DFT results

According to DFT (PBE), neutral Ga_Al in AlGa3O6 (R3) (40 atoms per supercell, pure elements as reference) has a ΔEf of 3.04 eV.
At the PET-OMAD-S (machine-learned potential) level, the (11-20) surface of InAl3P4 (P3m1) (9.9 Å film) shows a surface formation energy of 0.81 J m-2.
At the DFT-LDA level, Pb2TeS(11-20) (R-3m) (6.5 Å thick) (remark: doubtful: it includes the strain energy of another functional's geometry) shows a surface formation energy of 0.64 J m-2.
According to SevenNet-l3i5 (machine-learned potential), Si3Sn2C (P321) has an average volume per atom of 20.9 Å³/atom.
According to DFT (PBE), SnZrSr2O6 (I4/m) has an electron effective mass of 0.49 mₑ.
At the mBJ level, neutral Na_i in Pb2Li6NaKO8 (P1) (supercell size: 36 atoms) shows a theoretical width of the largest electronic gap close to EF of 2.705 eV and a theoretical energy separation between the highest filled and lowest empty states of 0.000 eV.
At the DFT (PBEsol) level, γ-AgMgSb(110) (4.6 Å thick) shows an E_vac − EF of 3.95 eV.
At the MEAM (force field) level, Cu3Ni2(10-11) (R-3m) (6.5 Å thick) shows a surface formation energy of 1.58 J m-2.
According to r2SCAN meta-GGA, Fe_Ge (site 2 of 2) in SnGe2N4 (Cc) (Fe doping level: 25%) has a total spin magnetic moment of the cell of 4 μ_B and a highest spin magnetic moment among all atomic sites of 3.569 μ_B.
At the DFT (PBEsol) level, the (10-10) surface of Hf2CO (R-3m) (4.7 Å film) shows a surface formation energy of 2.57 J m-2.
At the PBE+D3(BJ) level, a 2D slab of SnVSe4 (P2/m) (layer number N = 1) shows an E_vac − EF of 5.43 eV.
According to r2SCAN meta-GGA, Pb substituting for Sb (site 2 of 2) in a sheet of BiSb3O4Br4 (1 in 6) has an a of 5.418 Å, a distance between the outermost atomic planes of 5.748 Å, a mean distance between the dopant and its 4 nearest neighbours of 2.607 Å and a per-atom area change ΔA/A0 of 0.112 %.